Calculated properties

Task: estimate the r2SCAN, for its lowest face result for CuN16Sc7Zr8 (space group No. 164).
Answer: surface energy 1.42 J m⁻² and work function Φ 4.52 eV

Task: estimate the r2SCAN+rVV10, for its lowest face result for As4K5 (space group No. 1).
Answer: surface energy 0.15 J m⁻² and work function Φ 2.31 eV

Q: What does PBEsol, for its lowest face give for Bi8CsW44Zr8 (space group No. 123)?
A: The surface energy is 0.14 J m⁻² and the work function Φ is 1.72 eV.

Task: estimate the r2SCAN, for its lowest face result for N4Si3 (space group No. 12).
Answer: surface energy 0.96 J m⁻² and surface IP 5.38 eV

Task: estimate the r2SCAN, for its lowest face result for Bi4Mo12RbW30 (space group No. 123).
Answer: surface energy 0.26 J m⁻² and work function Φ 1.73 eV

Q: What does r2SCAN, for its lowest face give for B4BiHf3In (space group No. 156)?
A: The surface energy is 0.13 J m⁻² and the work function Φ is 3.90 eV.

Q: What does r2SCAN+rVV10, for its lowest face give for CdHg4Te5 (space group No. 4)?
A: The surface energy is 0.08 J m⁻² and the surface IP is 5.12 eV.

Q: What does r2SCAN+rVV10, for its lowest face give for CsMo30P24Sb12 (space group No. 25)?
A: The surface energy is 0.16 J m⁻² and the work function Φ is 2.59 eV.

Q: What does PBEsol, for its lowest face give for Ba2GeOs2Sc4Sn (space group No. 129)?
A: The surface energy is 0.26 J m⁻² and the work function Φ is 1.72 eV.

Task: estimate the r2SCAN, for its lowest face result for Nb2AuC (space group R-3m).
Answer: surface energy 1.06 J m⁻² and work function Φ 4.27 eV

Q: What does LDA, for its lowest face give for GaO18Ti36 (space group No. 156)?
A: The surface energy is 0.48 J m⁻² and the work function Φ is 5.08 eV.

Q: What does r2SCAN+rVV10, for its lowest face give for FeRu3Te4Zr4 (space group No. 215)?
A: The surface energy is 1.90 J m⁻² and the surface IP is 3.49 eV.

Task: estimate the PBEsol, for its lowest face result for C2Sn2TaV2 (space group No. 164).
Answer: surface energy 0.39 J m⁻² and work function Φ 4.91 eV

Task: estimate the r2SCAN+rVV10, for its lowest face result for Bi18KLa4Ti12 (space group No. 65).
Answer: surface energy 0.24 J m⁻² and work function Φ 2.89 eV

Task: estimate the r2SCAN, for its lowest face result for LaPd2 (space group No. 63).
Answer: surface energy 0.94 J m⁻² and work function Φ 3.43 eV

Q: What does r2SCAN+rVV10, for its lowest face give for BaLa2PdPt2 (space group No. 63)?
A: The surface energy is 0.37 J m⁻² and the work function Φ is 1.94 eV.

Task: estimate the r2SCAN, for its lowest face result for Sc10C5Sb4HF (space group No. 156).
Answer: surface energy 0.30 J m⁻² and work function Φ 3.66 eV

Task: estimate the r2SCAN+rVV10, for its lowest face result for GeS36Sc5Ta18 (space group No. 149).
Answer: surface energy 0.28 J m⁻² and work function Φ 4.69 eV

Q: What does r2SCAN, for its lowest face give for La2O3 (space group No. 12)?
A: The surface energy is 0.17 J m⁻² and the surface IP is 4.80 eV.

Task: estimate the r2SCAN, for its lowest face result for O12Sb5Y3 (space group No. 217).
Answer: surface energy 0.88 J m⁻²

Q: What does r2SCAN+rVV10, for its lowest face give for Bi2MgO4 (space group No. 14)?
A: The surface energy is 0.59 J m⁻² and the surface IP is 6.36 eV.

Task: estimate the r2SCAN+rVV10, for its lowest face result for AlLiMg2Se3Te (space group No. 166).
Answer: surface energy 0.15 J m⁻²

Task: estimate the r2SCAN+D3, for its lowest face result for BrCd5ClH2S5 (space group No. 31).
Answer: surface energy 0.13 J m⁻² and surface IP 7.75 eV

Task: estimate the r2SCAN, for its lowest face result for Nb2O7Sr3 (space group No. 139).
Answer: surface energy 0.85 J m⁻²

Q: What does r2SCAN, for its lowest face give for Na2Ba4C12H7 (space group No. 164)?
A: The surface energy is 0.26 J m⁻² and the work function Φ is 1.49 eV.

Q: What does r2SCAN+rVV10, for its lowest face give for CaN4 (space group No. 141)?
A: The surface energy is 0.34 J m⁻² and the work function Φ is 2.31 eV.

Q: What does r2SCAN+rVV10, for its lowest face give for P8Sb (space group No. 12)?
A: The surface energy is 0.22 J m⁻² and the work function Φ is 4.43 eV.

Q: What does r2SCAN+rVV10, for its lowest face give for Sc4N3Br (space group P63/mmc)?
A: The surface energy is 0.21 J m⁻² and the work function Φ is 3.96 eV.

Q: What does PBEsol, for its lowest face give for AgB6BiHf4 (space group No. 156)?
A: The surface energy is 0.35 J m⁻² and the work function Φ is 3.72 eV.

Task: estimate the r2SCAN, for its lowest face result for FeNi2Te (space group No. 38).
Answer: surface energy 0.14 J m⁻² and work function Φ 4.44 eV

Q: What does r2SCAN, for its lowest face give for Ca2LiS3SeY (space group No. 62)?
A: The surface energy is 0.48 J m⁻² and the surface IP is 5.21 eV.

Task: estimate the r2SCAN, for its lowest face result for C4Hf3Sc (space group No. 221).
Answer: surface energy 1.82 J m⁻² and work function Φ 4.46 eV